## ordered AlSb$_{0.125}$As$_{0.875}$ (space group F-43m, No. 216), Re-for-Al substitution, an ordered alloy, on the 16e site with 3 As + 1 Sb neighbours at a mean 2.49 Å
HSE06 results
distance from the Re atom to its nearest neighbour, As (charge +2): 2.41 Å
displacement of the Re atom from the lattice site (charge +2): 0.09 Å
distance from the Re atom to its nearest neighbour, As (charge +1): 2.41 Å
displacement of the Re atom from the lattice site (charge +1): 0.06 Å
distance from the Re atom to its nearest neighbour, As (charge 0): 2.41 Å
displacement of the Re atom from the lattice site (charge 0): 0.03 Å